crystal; system; functional; distance between Er and its nearest neighbor Sb in the 0 charge state [angstrom]; distance of the Er atom from the lattice site, charge 0 [angstrom]
cubic GaSb; Er on the Ga site; r2SCAN+rVV10; 2.92; 2.29